fifth intermediate in the aqueous cleavage of the Si-N bond of SiF3-NHSiF3 (a cluster model of silicon nitride) by HF2⁻, 3 further explicit waters, etchant at 1 mol/L, associative path; at this point: adduct by B3LYP-D4/C-PCM → interatomic distance r(Si-N) for the bond to the departing group 2.039 Å, Si–O bond distance (new bond) 1.774 Å, angle between the newly bound group and the leaving group at the reaction center 88 deg
first transition state for Si-N bond breaking in aqueous etching of SiCN (cluster model SiF3-N(CH3)SiH3, H2O attack assisted by H3PO4), 3 further explicit waters, etchant at 1 mol/L, associative path; at this point: Si-O forms by B3LYP-D4/C-PCM → interatomic distance r(Si-N) for the bond to the departing group 1.687 Å, imaginary frequency magnitude 118 cm^-1, d(Si–O) of the forming bond 2.350 Å, forming bond–leaving group bond angle 81 deg
the first intermediate in the aqueous cleavage of the Si-N bond of Si(NH2)(OH)2-NHSiH3 (a cluster model of silicon nitride) by HF2⁻ with NH4⁺, 3 further explicit waters, etchant at 1 mol/L, its parts already together, associative path; at this point: adduct by B3LYP-D4/C-PCM → interatomic distance r(Si-N) for the bond to the departing group 1.731 Å, Si–F bond distance (new bond) 1.720 Å, angle between the newly bound group and the leaving group at the reaction center 90 deg
third intermediate in the aqueous cleavage of the Si-N bond of SiF3-NHSiH3 (a cluster model of silicon nitride) by water, 2 further explicit waters, in pure water, associative path; at this point: adduct by B3LYP-D4/C-PCM → interatomic distance r(Si-N) for the bond to the departing group 1.717 Å, Si–O bond distance (new bond) 1.700 Å, angle between the newly bound group and the leaving group at the reaction center 124 deg
fourth intermediate in the aqueous cleavage of the Si-N bond of Si(OSiH3)(NH2)2-NHSiH3 (a cluster model of silicon oxynitride) by water (helped by NH3), 3 further explicit waters, etchant at 1 mol/L, associative path; at this point: adduct by B3LYP-D4/C-PCM → interatomic distance r(Si-N) for the bond to the departing group 1.977 Å
first transition state of the Si-N bond-breaking wet-etch reaction between aqueous HF and Si(OH)3-NHSiH3 (SiN_x cluster model), 1 further explicit water, etchant at 1 mol/L, associative path; at this point: Si-F forms by B3LYP-D4/C-PCM → interatomic distance r(Si-N) for the bond to the departing group 1.845 Å, imaginary frequency magnitude 197 cm^-1, d(Si–F) of the forming bond 2.342 Å, forming bond–leaving group bond angle 74 deg
intermediate in the aqueous cleavage of the Si-N bond of Si(CH3)(OH)2-NHSiH3 (a cluster model of SiCN) by H3PO4 with H3O⁺, 3 further explicit waters, etchant at 1 mol/L, its parts already together, associative path; at this point: adduct by B3LYP-D4/C-PCM → interatomic distance r(Si-N) for the bond to the departing group 2.075 Å